Simulation summary

compound	space group	system	functional	result	experiment
YNbC2	#166	-	PET-MAD-S 1.6 (machine-learned potential)	lowest zone-centre optic mode frequency (negative when imaginary) 80.04 1/cm	-
ordered In0.5Ga0.5N	#156	6 GPa	GGA-PBE	lowest zone-centre optic mode frequency (negative when imaginary) 102.5 1/cm	-
Rb2NiTe2	Immm	+1.5% shear strain between [100] and [010]	PET-MAD-S 1.6 (machine-learned potential)	lowest zone-centre optic mode frequency (negative when imaginary) 43.84 1/cm	-
B20 cobalt monogermanide	#198	15 GPa	SevenNet-0 (machine-learned potential)	lowest zone-centre optic mode frequency (negative when imaginary) 120.8 1/cm	-
RbLuSe2	R-3m	+6.75% shear strain between [11-20] and [1-100]	GGA-PBE	lowest zone-centre optic mode frequency (negative when imaginary) 58.65 1/cm	-
K3IBr2	#164	-	GGA-PBE	lowest zone-centre optic mode frequency (negative when imaginary) 43.60 1/cm	-
ordered W0.5Mo0.5S1.5Se0.5	#156	-	PBE+D3(BJ)	lowest zone-centre optic mode frequency (negative when imaginary) 30.76 1/cm; ε_∞ (isotropic average) 12.62; polarization-averaged long-wavelength refractive index 3.553	-
Cs2SiF6	Fm-3m	on the lattice of Tl2SiF6	r2SCAN meta-GGA	lowest zone-centre optic mode frequency (negative when imaginary) 90.76 1/cm; ε_∞ (isotropic average) 2.131; polarization-averaged long-wavelength refractive index 1.460; extraordinary minus ordinary refractive index 0.000	unstrained Cs2SiF6 (cubic, Fm-3m): refractive index 1.391 (at 589 nm)
BiNbSe4	#65	-	MACE-MPA-0 (machine-learned potential)	lowest zone-centre optic mode frequency (negative when imaginary) -77.14 1/cm	-
Sr2SnRuO6	I4/m	-	MACE-MPA-0 (machine-learned potential)	lowest zone-centre optic mode frequency (negative when imaginary) -70.90 1/cm	-
β-PdZn	#123	+1.6% strain along the [001] axis, no transverse cell relaxation	rVV10	lowest zone-centre optic mode frequency (negative when imaginary) 152.3 1/cm	-
GeSi5	P3m1	-	PET-MAD-S 1.6 (machine-learned potential)	lowest zone-centre optic mode frequency (negative when imaginary) 58.06 1/cm	-
InPO4	P3121	-	GGA-PBEsol	lowest zone-centre optic mode frequency (negative when imaginary) 27.18 1/cm; ε_∞ (isotropic average) 2.977; polarization-averaged long-wavelength refractive index 1.725; extraordinary minus ordinary refractive index 0.023	InPO4 (orthorhombic, Cmcm): refractive index 1.618 (middle principal value)
wurtzite CdTe	P63mc	+1% uniaxial strain along [1-100]	GGA-PBEsol	lowest zone-centre optic mode frequency (negative when imaginary) 27.47 1/cm	-
Au3Cu	#221	-	PET-OMAD-S (machine-learned potential)	lowest zone-centre optic mode frequency (negative when imaginary) 85.36 1/cm	-
low quartz (silicon(IV) oxide)	-	ε_biax = -3% in the (0001) plane, all other strains zero	non-SCC DFTB (tight binding)	lowest zone-centre optic mode frequency (negative when imaginary) 124.5 1/cm	-
α-elemental boron	-	biaxially strained by -1.6% in the (10-10) plane	GGA-PBEsol	lowest zone-centre optic mode frequency (negative when imaginary) 487.8 1/cm; ε_∞ (isotropic average) 9.560; polarization-averaged long-wavelength refractive index 3.092	unstrained B (beta-rhombohedral, R-3m): electronic permittivity 8.4 (polycrystal, short-wavelength side of the 21 um absorption band); unstrained B (phase not stated): refractive index 3.2 (at 1000 nm)
ordered Ga0.5Al0.5P0.5Sb0.5	#156	-	DFT-LDA	lowest zone-centre optic mode frequency (negative when imaginary) 64.77 1/cm	-
dhcp Al	P63/mmc	-	revPBE	lowest zone-centre optic mode frequency (negative when imaginary) 81.38 1/cm	-
actinium mononitride	#186	ε_biax = +1.5% in the (0001) plane, all other strains zero	r2SCAN meta-GGA	lowest zone-centre optic mode frequency (negative when imaginary) 68.94 1/cm	-
Fe2CoSi	#123	-	PET-OMat-S (machine-learned potential)	lowest zone-centre optic mode frequency (negative when imaginary) 165.2 1/cm	-
orthorhombic barium diiodide	-	-	PBE+D3(BJ)	lowest zone-centre optic mode frequency (negative when imaginary) 25.89 1/cm; ε_∞ (isotropic average) 4.457; polarization-averaged long-wavelength refractive index 2.111	-
CuPt-ordered GaP0.5As0.5	#160	+1.5% axial strain in the [11-20] direction	r2SCAN+D3(BJ)	lowest zone-centre optic mode frequency (negative when imaginary) 72.17 1/cm	-
cubic perovskite lead(II) titanate	-	-	GGA-PBE	lowest zone-centre optic mode frequency (negative when imaginary) -189.4 1/cm; ε_∞ (isotropic average) 8.499	PbTiO3 (P4mm): electronic permittivity 6.25